{"compound": "GdPt2Al3", "space_group": "P6/mmm, no. 191", "method": "PBE+U", "volume [Å^3/atom]": 18.1}